DFT results

Mg2VBr6 (C2/m, No. 12) / DFT-r2SCAN (remark: doubtful: differences from other cells or methods may come from unequal k-meshes, smearings or other settings) / directional harmonic mean hole mass ⟨1/mh*⟩⁻¹: 3.775 mₑ
ordered CsCuCdSe1.5S0.5 (Cm, No. 8) / DFT-PBEsol / directional harmonic mean hole mass ⟨1/mh*⟩⁻¹: 1.063 mₑ / frequency of the highest optical mode at Γ in the computed cell: 377.2 cm⁻¹
ZrSiO4 (C2/c) / DFT-PBEsol (remark: doubtful: it relaxed to a cell whose proportions differ from the given one's by over 8%) / directional harmonic mean hole mass ⟨1/mh*⟩⁻¹: 1.478 mₑ
Sr2ZnPAs (Cmc21) / GAM / directional harmonic mean hole mass ⟨1/mh*⟩⁻¹: 0.333 mₑ
ordered Mg0.25Hg0.5Zn0.25Te (R3m, No. 160) / DFT-r2SCAN / directional harmonic mean hole mass ⟨1/mh*⟩⁻¹: 0.105 mₑ
ordered Cd0.4Zn0.6Te0.2S0.2Se0.6 (Pm, No. 6) / DFT-PBEsol / directional harmonic mean hole mass ⟨1/mh*⟩⁻¹: 0.272 mₑ / formation energy referenced to the R3m phases of Cd2Zn3S2Se3 and Cd2Zn3Te2Se3: 2.317 meV atom⁻¹
arsenopyrite-type FeAsSe / DFT-HSE06 / directional harmonic mean hole mass ⟨1/mh*⟩⁻¹: 0.820 mₑ
Hf2ZrS2Se4 (C2/m), sheet, 1 layer / vdW-DF-C09 / directional harmonic mean hole mass ⟨1/mh*⟩⁻¹: 0.188 mₑ
alpha-SnSe, nanosheet, 3-layer-thick film / MS2 / directional harmonic mean hole mass ⟨1/mh*⟩⁻¹: 0.210 mₑ
Hg3Mg6Se4S2Te3 (Cm, No. 8) / r2SCAN+D3(BJ) / directional harmonic mean hole mass ⟨1/mh*⟩⁻¹: 0.246 mₑ
MgAcReO6 (P312, No. 149) / DFT-r2SCAN / directional harmonic mean hole mass ⟨1/mh*⟩⁻¹: 2.082 mₑ
KLi2Sb (Pmmn) / DFT-r2SCAN / directional harmonic mean hole mass ⟨1/mh*⟩⁻¹: 0.391 mₑ